Calculations on Cs3Li3Sb2 (R-3m) with r2SCAN+D3(BJ)-ATM yield a volume of 39.0 Å³ per atom. With vdW-DF-cx, we obtain for InRh2Zn (Fm-3m) a theoretical band gap of 0.00 eV. With HISS, we obtain for Cu2HgS2Se2Sn (C2) a volume of 22.8 Å³ per atom. With GGA-PBEsol, we obtain for GaVO4 (gallium vanadate) (F-43m) a lowest optical phonon at the zone centre (negative if imaginary) of -49.58 cm⁻¹, a mean electronic relative permittivity of 2.722, a long-wavelength refractive index (mean over directions) of 1.650 and a birefringence (extraordinary less ordinary index) of 0.000. With HSE, we obtain for C5Si4Ta (Cm) a volume of 11.1 Å³ per atom. Calculations on Pd3PtTe4 (C2/m) with HSE yield an energy of formation of -0.43 eV per atom. With SevenNet-l3i5 (machine-learned potential), we obtain for B2CS (I-42d) an energy of formation of -0.24 eV per atom. With r²SCAN, we obtain for MoAs2 (molybdenum diarsenide) (C2/m) (+1.5% axial strain in the [001] direction) a longest distance from Mo to its first shell of neighbours of 3.312 Å and a mean transverse strain of -0.405 %. With r²SCAN, we obtain for CaPd4YZn2 (P-6m2) a resistivity at 300 K of 12.1 μΩ cm. Calculations on B2C8HgN8 (P-3m1) with HSE06+D3(BJ) (remark: without LO-TO splitting) yield a top optical phonon of 2392 cm⁻¹. Calculations on Te4TiZr (P2/m) (under biaxial strain of +2.4% in the (100) plane) with HSE06+D3(BJ) yield a lowest optical phonon at the zone centre (negative if imaginary) of 73.54 cm⁻¹. With r2SCAN+D3(BJ)+SOC, we obtain for Ag8Au3Cu (C2/m) a density of states within about 0.4 eV of the Fermi level of 0.244 states/eV per atom.